Q: What does DFT (PBEsol) give for the In_Mg defect in double perovskite La2MgGeO6 (1 in 4)?
A: The substitution energy is 5.65 eV.

Task: estimate the DFT (PBEsol) result for the Ga_Cd defect in rhombohedral Zn3CdSe3Te (R3m, #160) (1 in 4).
Answer: substitution energy 0.95 eV

Task: estimate the DFT (r2SCAN) result for rhombohedral Ni2PdPt (R3m, #160).
Answer: degree of spin polarisation around EF -65.38 % and largest local spin magnetic moment μ_spin 1.030 Bohr magnetons

Q: What does DFT (r2SCAN) give for tetragonal Nb2TiHfSc4Ge4 (I-42m, #121)?
A: The calculated electronic band gap is 0.00 eV.